| Compound | Symmetry | Case | Theory | Remark | Result |
|---|---|---|---|---|---|
| ordered InP0.75As0.25 | - | film, in (11-20) orientation,, parent-cubic {110} orientation, thickness of about 10 Å, with replacement of the outermost arsenic by nitrogen | HSEsol | - | theoretical band gap 1.39 eV |
| Ca2SnS2O2 | Pbam | - | MACE-MPA-0 (machine-learned potential) | - | mean atomic volume 18.6 Å3/atom |
| rhombohedral double perovskite Ba2BiTaO6 | - | Nb_Bi defect, 1 out of 4 | GGA-PBEsol | - | cell spin magnetic moment 2 μB |
| SrPdTe | P-6m2 | - | r²SCAN | - | density of electronic states g(E) within roughly 0.4 eV on either side of the Fermi level 0.108 states/eV per atom |
| Zn8AgSe9 | Cm | middle impurity pair | PET-OMat-S+D3(BJ) (machine-learned potential) | - | pair interaction energy E_int (negative values indicate attraction) 0.551 eV |
| CaAuBi2(100) | P4/nmm | d_slab = 11.7 Å | r²SCAN | - | average nearest-neighbor distance 3.029 Å; film thickness (nucleus to nucleus) 10.28 Å; minimum nearest-neighbour distance 2.815 Å |
| Ca2RhF8(001) | C2/m | d_slab = 8.5 Å | HSE | - | VBM depth below vacuum 7.79 eV |
| CaNiPt3O8 | R-3m | neutral v_O defect (next to 1 Ni and 2 Pt), 26-atom simulation cell | r²SCAN | - | cell spin magnetic moment 4 μB; highest spin moment of any atom 1.699 μB |
| Sr2MgZn | Fm-3m | (110) surface, 5.6 Å film | r²SCAN | - | average nearest-neighbor distance 3.215 Å; film thickness (nucleus to nucleus) 3.079 Å; minimum nearest-neighbour distance 3.154 Å |
| α-ZrSi | Pnma | (110) surface, 5.0 Å film | GGA-PBEsol | - | γ_surf 2.08 J/m^2 |
| Sc3Zr | P4/mmm | - | GGA-PBEsol | - | mean atomic volume 23.1 Å3/atom |
| MnPd3Al4(110) | P4/mmm | d_slab = 8.4 Å | r²SCAN | - | density of electronic states g(E) within roughly 0.2 eV on either side of the Fermi level 0.399 states/eV per atom; spin polarization ratio near the Fermi energy -22.07 %; highest spin moment of any atom 3.851 μB |
| Ni12AlAgCu2 | P-1 | - | r²SCAN | - | density of electronic states g(E) within roughly 0.4 eV on either side of the Fermi level 0.944 states/eV per atom; spin polarization ratio near the Fermi energy -62.42 %; highest spin moment of any atom 0.694 μB; mixing energy relative to Ni6AgCu and Ni6AlCu in the C2/m structure 3.810 meV per atom |
| Ba2Sr2O3 | Cmm2 | - | N12 | - | incompressibility 39 GPa |
| InAl2P3 | C2/m | - | HSE | - | theoretical band gap 1.20 eV |
| NbMo(311) | Fd-3m | d_slab = 7.7 Å | optB88-vdW | doubtful: it includes the strain energy of another functional's geometry | γ_surf 3.04 J/m^2 |
| Cu3AsS4 | P-43m | Te_Cu defect, 1 out of 12 | HSE | - | density of electronic states g(E) within roughly 0.4 eV on either side of the Fermi level 0.129 states/eV per atom |
| Fe3Ge | Fm-3m | (110) surface, 8.0 Å film | HSE | doubtful: it includes the strain energy of another functional's geometry | γ_surf 1.21 J/m^2 |
| TaSn2(010) | Fddd | d_slab = 9.8 Å | LDA | doubtful: it includes the strain energy of another functional's geometry | γ_surf 1.54 J/m^2 |
| Mg4AlNbO8 | F-43m | neutral v_Al defect, 56-atom simulation cell | GGA-PBEsol | - | cell spin magnetic moment 3 μB; highest spin moment of any atom 0.541 μB |
| In3P2As | Pm | neutral In_As defect (site 2 of 2), pure-element reservoirs, 24-atom supercell | MS2 | doubtful: it includes the strain energy of another functional's geometry | energy of formation 2.23 eV |
| Ga5Al2As4Sb3 | P1 | neutral Sb_Al defect (next to 3 As and 1 Sb), 42-atom simulation cell | r2SCAN+D3(BJ) | doubtful | cell spin magnetic moment 0.222 μB; highest spin moment of any atom 0.036 μB |
| Cu2Zn3 | Fdd2 | (010) surface, 9.2 Å film | BEEF-vdW | - | work function 4.58 eV |
| RbSnInCl6 | P312 | - | r²SCAN | - | a 7.087 Å; lattice parameter c 7.015 Å; mass per unit volume 2.894 g/cm3; average nearest-neighbor distance 2.660 Å; minimum nearest-neighbour distance 2.539 Å |
| ScSbS3 | P21/m | sheet, 1 layer | rev-vdW-DF2 | - | conduction band minimum below the vacuum level 4.96 eV |
| Au2Sn2Sb | Cmc21 | - | HSE | - | theoretical band gap 0.00 eV |
| TaWC | P-3m1 | Nb_Ta defect (site 2 of 2), 6.25% Nb substitution | HSE | - | density of electronic states g(E) within roughly 0.4 eV on either side of the Fermi level 0.279 states/eV per atom |
| CsZnAs(010) | C2/m | d_slab = 6.3 Å | HSE | - | average nearest-neighbor distance 2.722 Å; film thickness (nucleus to nucleus) 4.649 Å; minimum nearest-neighbour distance 2.325 Å |
| Ti2TaB6 | P-31m | neutral H_i defect, 27-atom simulation cell | PBEsol+DMFT | - | maximum dynamically screened moment of a d shell in the paramagnetic state 0.078 μB; instantaneous d-shell moment (maximum over sites) 1.564 μB |
| HfVBr6 | P-31m | neutral Li_i defect, 24-atom simulation cell | r2SCAN+D3(BJ) | - | largest host-atom relaxation distance 0.078 Å |
| Mg3Pt7 | - | film, in (100) orientation,, parent-cubic {110} orientation, thickness of about 14 Å, with replacement of the outermost magnesium by zinc | GGA-PBEsol | - | theoretical band gap 0.00 eV |
| Nb2Cu(100) | P4/nmm | d_slab = 8.1 Å | HSE | - | density of electronic states g(E) within roughly 0.2 eV on either side of the Fermi level 0.454 states/eV per atom |